First-principles data

We ran DFT (PBEsol) on Cl<sub>6</sub>CsIrMg (space group P312, #149) (remark: doubtful) and found that its mean electron mass is 4.08 m_e.

When Ta2SnO6 (space group C2/m) (-0.8% biaxial strain in the (001) plane) is calculated with r2SCAN meta-GGA, the mean electron mass is 0.96 m_e.

When Cd<sub>2</sub>Hg<sub>2</sub>S<sub>3</sub>Se (space group Pm, #6) is calculated with TASK, the mean electron mass is 0.13 m_e.

When BiF<sub>5</sub>Sr (space group Immm, #71) is calculated with DFT (PBEsol) (remark: doubtful), the mean electron mass is 0.59 m_e.

We ran DFT (PBEsol) on F<sub>6</sub>In<sub>2</sub>MoNa (space group Fm-3m, #225) and found that its mean electron mass is 0.42 m_e.

We ran HLE17 on hexagonal delafossite CuO<sub>2</sub>Sc (uniaxial strain ε = +0.75% along [0001]) (remark: doubtful) and found that its mean electron mass is 0.74 m_e.

We ran r2SCAN meta-GGA on NaScAg2Cl6 (space group R3) (remark: doubtful) and found that its mean electron mass is 3.00 m_e.

We ran DFT-LDA on MeCN (C<sub>2</sub>H<sub>3</sub>N) (space group P2<sub>1</sub>/c, #14) (under 1.5 GPa) and found that its mean electron mass is 1.39 m_e.

We ran DFT-LDA on N<sub>2</sub>OTi<sub>2</sub> (space group P-3m1, #164) (remark: doubtful: the gap is so narrow that the bands may be inverted) and found that its mean electron mass is 0.69 m_e.

When thortveitite-type Mg2As2O7 (space group C2/m) (-1% uniaxial strain along [010]) is calculated with r2SCAN meta-GGA, the mean electron mass is 0.42 m_e.

We ran r2SCAN meta-GGA on Zn2AlNO2 (space group Cmc21) and found that its mean electron mass is 0.27 m_e.

When C3H12AlN (space group R3m) (+3.6% biaxial strain in the (11-20) plane, other dimensions held) is calculated with rVV10, the mean electron mass is 1.68 m_e.

When C<sub>6</sub>H<sub>6</sub>In<sub>2</sub>Br<sub>2</sub>Se<sub>4</sub> (space group P-1, #2) (under 1 GPa) is calculated with r2SCAN+D4, the mean electron mass is 0.75 m_e.

When Ba3Te2O9 (space group R-3m) is calculated with TASK, the mean electron mass is 0.36 m_e.

We ran r2SCAN meta-GGA on CrF<sub>6</sub>Ga (space group P3, #143) and found that its mean electron mass is 4.30 m_e.

We ran rVV10 on C6N6O3 (space group P21) (+2.25% biaxial strain in the (001) plane, other dimensions held) and found that its mean electron mass is 2.69 m_e.

We ran HSE12s on CrNa<sub>2</sub>O<sub>4</sub>Sc (space group P2/m, #10) and found that its mean electron mass is 0.91 m_e.

When AlAsSSi (space group P3m1, #156) ((0001)-plane biaxial strain: -1%) is calculated with HSE06+D3, the mean electron mass is 0.55 m_e.

When Hg<sub>2</sub>MgTe<sub>6</sub>Zn<sub>3</sub> (space group C2, #5) ((001)-plane biaxial strain: -0.8%) is calculated with DFT (PBEsol), the mean electron mass is 0.06 m_e.

We ran r2SCAN meta-GGA on germania (GeO<sub>2</sub>) (space group P2<sub>1</sub>/c, #14) and found that its mean electron mass is 0.41 m_e.

When InSbSe (space group Cm, #8) is calculated with r2SCAN+rVV10, the mean electron mass is 0.26 m_e.

When AlF<sub>6</sub>NiTl (space group P312, #149) is calculated with PBEsol+U, the mean electron mass is 4.00 m_e.

When Nb<sub>2</sub>O<sub>10</sub>TaV (space group Cm, #8) (under 2 GPa) is calculated with r2SCAN meta-GGA (remark: doubtful), the mean electron mass is 0.69 m_e.

When LaO<sub>6</sub>Sc<sub>3</sub> (space group Imm2, #44) ((010)-plane biaxial strain: +1%) is calculated with DFT (PBEsol), the mean electron mass is 1.73 m_e.

When MgS<sub>4</sub>Ta<sub>2</sub> (space group Imm2, #44) is calculated with r2SCAN meta-GGA (remark: doubtful: the gap is so narrow that the bands may be inverted), the mean electron mass is 0.46 m_e.

We ran HSE06 hybrid DFT on Mg4ZnCdO6 (space group C2) and found that its mean electron mass is 0.30 m_e.

We ran HSE06 hybrid DFT on AgFRaS (space group P4/nmm, #129) (uniaxial strain ε = +3% along [001]) and found that its mean electron mass is 0.30 m_e.

When Cd<sub>2</sub>Pb<sub>3</sub>S<sub>3</sub>Se<sub>2</sub> (space group Imm2, #44) (at the lattice parameters of Cd<sub>2</sub>Hg<sub>3</sub>S<sub>3</sub>Se<sub>2</sub>) is calculated with DFT (PBEsol), the mean electron mass is 0.50 m_e.

When GeLi<sub>2</sub>Se<sub>4</sub>Sr (space group I-42m, #121) (under 0.5 GPa) is calculated with DFT (PBEsol), the mean electron mass is 0.36 m_e.

We ran DFT (PBEsol) on Cu2CdSiSSe3 (space group Cm) and found that its mean electron mass is 0.09 m_e.

When F<sub>3</sub>H<sub>6</sub>O<sub>3</sub>V (space group R3m, #160) (under 3 GPa) is calculated with DFT (PBEsol) (remark: doubtful: the gap is so narrow that the bands may be inverted), the mean electron mass is 6.88 m_e.

When Ca<sub>2</sub>MoN<sub>4</sub>Sr (space group Pmn2<sub>1</sub>, #31) (under 8 GPa) is calculated with N12 (remark: doubtful), the mean electron mass is 1.50 m_e.